{"formula": "amorphous InGaZnO4 (cooled at 3 K/ps)", "case": "O atom (neighbours Ga at 1.90 Å (which has 4 O), Zn at 1.95 Å (4 O), In at 2.18 Å (5 O), In at 2.36 Å (6 O); 2.63 Å from the defect) at an O vacancy (charge 0; the missing O was bonded to 1 In, 1 Ga and 2 Zn; nearest metals Ga at 1.5 Å, Zn at 1.5 Å, In at 2.2 Å, Zn at 2.5 Å and Zn at 3.6 Å)", "xc": "HSE06 ΔSCF on r2SCAN geometries", "remark": "not checked against measurements; a learned potential made the glass", "core-electron binding energy shift ΔCEBE of O 1s from the O mean in the defect-free film [eV]": 0.38}
{"formula": "α-cristobalite SiO2(101) with 4.9 single silanols per nm²", "case": "O atom (in Cl3H2HfO3Zr; bonded to H and Zr; accepting an H bond from O) of the adsorbed product of the step Zr-O-H* + HfCl4 → Zr-O-HfCl3* + HCl (earlier: ZrCl4 binds at O-H and loses Cl as HCl, then H2O replaces the grafted group's Cl with OH, releasing HCl (three times)), coverage 0.61 per nm²", "xc": "PBEsol ΔSCF on r2SCAN+rVV10 geometries", "remark": "not checked against measurements; the product may have lower forms", "O 1s BE shift from O with 2 bonded H neighbors in H₂O vapor [eV]": -1.80}
{"formula": "monoclinic zirconia", "case": "substitutional niobium impurity at the zirconium site (NbZr), charge +1, atom: O with 1 Nb at 1.92 Å and 2 Zr at 2.16 to 2.24 Å, 1.9 Å from the defect", "xc": "r2SCAN ΔSCF", "remark": "such values missed their lab check", "oxygen 1s core-electron binding energy minus its value at the same site in the defect-free lattice [eV]": 0.64, "O 1s core-level binding energy shift relative to the average over O sites in the perfect crystal [eV]": 0.42, "initial-state component of the oxygen 1s XPS chemical shift, referenced to the same crystallographic site in the defect-free host [eV]": 0.83, "ΔE_B(O 1s) due to final-state effects (vs. the same site in the pristine host) [eV]": -0.19}